[HSE06] 9R-barium manganite: computed min. direct gap = 3.56 eV
[HSE06] C₄H₁₀Cl₂N₆O₄Zn (P2₁/c): computed bandgap energy = 6.12 eV